Simulation summary

CaIn<sub>6</sub>Rh (space group P4/mmm) by r2SCAN → formation energy from the elements -0.36 eV atom⁻¹